First-principles data

Within PBEsol at r²SCAN's lattice, interstitial O in wurtzite GaN (P63mc) (charge -2, C3v symmetry) is found to have a mean distance from O to 3 Ga neighbours (for the defect's O) of 1.901 Å.